| crystal | case | functional | remark | change in the ferromagnetic slab's spin moment on coating [μB per molecule] |
|---|---|---|---|---|
| bare Co(0001) | ordered monolayer of the carboxylic acid C13H23F3O2 (R-COOH → RCOO* + ½ H2, R = 12,12,12-trifluorododecyl), 3.17 molecules per nm², 1 per cell | optB88-vdW on rev-vdW-DF2 geometries | not checked against measurements; uncertain by about 0.2 μB | -0.1 |